Computed values

Ba2MgWSe6 (Fm-3m) | DFT-LDA | volume 25.2 Å³/atom
Mo2AlN (P63/mmc) | PET-OMAD-S (machine-learned potential) | volume 12.6 Å³/atom